GaTeI in Pnnm, #58 / G₀W₀@r²SCAN / calculated band gap by G0W0 2.82 eV